ScNi2Ge2 in P4/nmm; r²SCAN; average Sc Bader charge: 1.63 e; average Ni Bader charge: -0.52 e; average Ge Bader charge: -0.29 e
Fe3AsN in I4/mcm; r²SCAN; average Fe Bader charge: 0.80 e; average As Bader charge: -0.83 e; average N Bader charge: -1.58 e
SrPd5Sb3 in Cmcm; r²SCAN; average Sr Bader charge: 1.47 e; average Pd Bader charge: -0.40 e; average Sb Bader charge: 0.17 e
BeInVF6 in P1; r2SCAN+U+rVV10; average Be Bader charge: 1.78 e; average In Bader charge: 0.97 e; average V Bader charge: 2.11 e; average F Bader charge: -0.81 e
EuAcAl3O7 in P2_1; r²SCAN; average Eu Bader charge: 1.63 e; average Al Bader charge: 2.55 e; average Ac Bader charge: 2.33 e; average O Bader charge: -1.66 e
Sr2Ca7 in P-31m; r²SCAN; average Sr Bader charge: 0.72 e; average Ca Bader charge: -0.21 e
Sc6Pd5Au in Cmmm; r²SCAN; average Sc Bader charge: 1.61 e; average Pd Bader charge: -1.58 e; average Au Bader charge: -1.76 e
AgCd2AlTe4 in I-42m; r2SCAN+rVV10; average Ag Bader charge: 0.16 e; average Cd Bader charge: 0.60 e; average Al Bader charge: 2.00 e; average Te Bader charge: -0.84 e
double perovskite LiPr2IrO6; r²SCAN; average Li Bader charge: 0.90 e; average Pr Bader charge: 2.23 e; average Ir Bader charge: 1.95 e; average O Bader charge: -1.22 e
K2ThSnS4 in P2/m; r2SCAN+rVV10; average K Bader charge: 0.81 e; average Th Bader charge: 2.34 e; average Sn Bader charge: 1.08 e; average S Bader charge: -1.26 e
ScPd4Sb in C2/m; r²SCAN; average Sc Bader charge: 1.64 e; average Pd Bader charge: -0.48 e; average Sb Bader charge: 0.29 e
HfTiCu2 in Pmmn; r²SCAN; average Hf Bader charge: 1.30 e; average Ti Bader charge: 1.12 e; average Cu Bader charge: -1.21 e